Computed values

HSE06 on r2SCAN+rVV10 geometries predicts that P21/c HfO2 with 3.12% of the cations replaced by Al and 3.12% by V (stress-free, one quasi-random Hf30AlVO64 cell) (remark: not checked against measurements) has a highest occupied level relative to that of the polar Pca2_1 phase, aligned at the anions of 0.05 eV and a conduction band minimum relative to that of the polar Pca21 phase (aligned at the anions) of 0.04 eV.
ωB97M-V/SMD//B3LYP-D4 predicts that the aqueous cleavage of the Si-O bond of SiH(CH3)2-OSiH3 (a cluster model of a silylated oxide or low-k film) by OH⁻ (3 further explicit waters, etchant at 1 mol/L, associative path) (remark: this method missed its lab check) has a Gibbs energy of activation at 25 °C taken as the largest increase from the reactants or any preceding minimum of 55.8 kJ mol⁻¹, a log10 of the reaction rate per bond in 1/s from the Eyring equation at 25 °C with 1 M etchant of 3.0 and a log_10 of the per-bond second-order Eyring rate constant (M⁻¹ s⁻¹) at 25 °C in the dilute limit of 3.0.
r2SCAN+rVV10 predicts that the reaction Mg-O-H* + InMe3 → Mg-O-InMe2* + CH4 (next cycle's ligand exchange; following O-H* + MgCp2 → O-Mg(C5H5)* + CpH and then O-Mg(C5H5)* + H2O → O-Mg(OH)* + CpH; the grafted Mg is bonded to two O and one OH of the surface) on OH-terminated α-cristobalite SiO2(101) with 4.9 OH nm⁻² as single silanols (1.63 nm² cell) (remark: the reference surface relaxed to a lower form; the starting fragment isn't quite the equation's; charges from the smooth valence density) has an AIM charge of the reacting O atom in the transition structure of -1.33 e, an AIM charge of the reacting H atom in the transition structure of 0.47 e, an AIM charge of the reacting In atom in the transition structure of 1.37 e and an AIM charge of the reacting C atom in the transition structure of -0.29 e.
HSE06 gives Al on Zr's site next to N on O's site in HfZrO4 in Pc (polar orthorhombic phase, Hf and Zr in alternate (001) planes, charge -1, spin 1/2, on the O site with 1 Hf and 2 Zr at a mean 2.11 Å, about C1 symmetry, nucleus: O with 2 Hf at 2.12 to 2.27 Å and 2 Zr at 2.14 to 2.28 Å, 2.91 Å from the atom with the most spin) a ¹⁷O A_iso of -6.67 MHz, an electron–nuclear dipolar coupling constant T for ¹⁷O (A∥ = A_iso + 2T) of -3.00 MHz, a ¹⁷O quadrupole coupling constant of -0.97 MHz, an asymmetry parameter of the electric-field-gradient (EFG) tensor of 0.57, a ∫(ρ↑ − ρ↓) dV over the atom's Voronoi cell of 0.019 electrons and a l = 0 projected spin population in the atom's PAW sphere of 0.001 electrons.